DFT results

According to DFT-LDA, polar orthorhombic (Pca21) ZrO2 with Ge on 6.25% of the cation sites ((001) film at 0% biaxial strain, one quasi-random Zr30Ge2O64 cell, single domain, axis 1 the long one and 3 along the polarization as counted from fluorite) (remark: not checked against measurements) has a piezoelectric strain coefficient d33,f of a clamped thin film, normal to the film plane of -5.13 pm/V. According to ωB97M-V, the gas-phase reaction Zr(MeCp)2Me(OMe) + NH3 → Zr(MeCp)2Me(NH2) + MeOH has a modulus of the imaginary harmonic frequency of the transition structure of 201 cm^-1, a transition-state N-H bond length (bond being broken) of 1.485 Å, a transition-state Zr-O bond length (bond being broken) of 2.288 Å, an internuclear distance of the partially formed O-H bond in the activated complex of 1.060 Å and an internuclear distance of the partially formed Zr-N bond in the activated complex of 2.321 Å. At the transition-state theory on r²SCAN+rVV10 level, HfI4 adsorbed on a full inhibitor layer of (dimethylamino)trimethylsilane (bound by SiMe3(NMe2) + H* → SiC3H9* + C2H7N; 2.5 per nm²) on amorphous HfO2 with 6.7 OH/nm² (1.19 nm² surface unit cell) (remark: not checked against measurements; one patch of a glass that a learned potential made; with estimated vibrations) shows a k_B T² d ln k_des/dT for molecular desorption at 250 °C of 0.95 eV, a log10 of the pre-exponential factor for molecular desorption in s⁻¹ at 250 °C of 18.9, a log10 k_des (k_des in s⁻¹) for desorption of the intact molecule at 150 °C of 7.5, a log10 k_des (k_des in s⁻¹) for desorption of the intact molecule at 250 °C of 9.7 and a log10 k_des (k_des in s⁻¹) for desorption of the intact molecule at 350 °C of 11.2. According to PBEsol on HSE06 geometries, interstitial N in wurtzite AlN [P63mc] (charge +1, spin 1, about Cs symmetry, nucleus: N with 1 N at 1.27 Å and 2 Al at 1.90 to 1.92 Å, part of the defect and with the most spin, mean of 2 alike) has an isotropic ¹⁴N hfcc of 4.74 MHz, a ¹⁴N dipolar HFCC A_dip (A∥ = A_iso + 2A_dip) of 10.6 MHz, a ¹⁴N NQCC of -1.21 MHz and a Voronoi spin population of the atom of 0.763 electrons. At the r2SCAN meta-GGA level, HfO2:Sc (Pca2₁, 12.5% cation-site substitution, 3.12% of O sites vacant for charge balance) (coherently strained (111) film, +2% biaxial, disorder represented by one Hf28Sc4O62 quasirandom cell, single ferroelectric domain, 1-axis long, 3-axis parallel to the fluorite-referenced polarization) (remark: not checked against measurements) shows a stiffness matrix element C11 of 300 GPa, a stiffness matrix element C22 of 366 GPa, a stiffness matrix element C33 of 364 GPa, a stiffness matrix element C23 of 106 GPa, a stiffness matrix element C13 of 70 GPa and a stiffness matrix element C12 of 107 GPa. At the r²SCAN on r²SCAN+rVV10 geometries level, a C atom (bonded to 3 H and C; one of 2 alike) of intact adsorbed Ru(EtCp)2 on clean Rh(111) surface (surface coverage 1.01 nm⁻²) (remark: partly dissociated, with a bond stretched by over 18%) shows a net Bader charge of the carbon atom in the ground state of 0.01 e, a Bader charge on core-ionised C, counting the hole's positive charge of -1.10 e, a ΔN_Bader of the adsorbate (core-hole state minus ground state, overestimates charge transfer) of 0.59 and a spread of initial-state C 1s binding-energy shifts over like sites (maximum minus minimum) of 0.28 eV. According to LAK on r²SCAN geometries, an O atom (bonded to 2 Ga; 3.93 Å from the defect) at an O vacancy holding one H (charge -1; as H on metal; the missing O was bonded to 1 In and 2 Zn; nearest metals Zn at 1.2 Å, In at 1.9 Å, Zn at 2.1 Å, Ga at 3.1 Å and Zn at 3.7 Å) in amorphous InGaZnO4 with a low mass density of 5.53 g cm⁻³ (remark: such values missed their lab check; a learned potential made the glass; metals trap two of the electrons, and in HSE06 such forms are almost never as stable as charge +1; includes a lasting rearrangement of the glass; the sign means little, as η is near 1) has a C_Q (e²qQ/h) of ¹⁷O of 5.17 MHz. According to ωB97M-V/SMD//B3LYP-D4, the first transition state in the aqueous cleavage of the Si-N bond of Si(NHSiH3)2(OH)-NHSiH3 (a cluster model of silicon nitride) by acid hydrolysis with H3O⁺ (3 further explicit waters, etchant at 1 mol/L, associative path; at this point: Si-O forms) has a Wiberg bond index of the Si–N bond to the leaving group of 0.51, a partial charge on the central Si from IAO population analysis of 1.80 e, a q_IAO(leaving N) of -0.94 e and a Si-O Wiberg bond order (forming bond) of 0.09.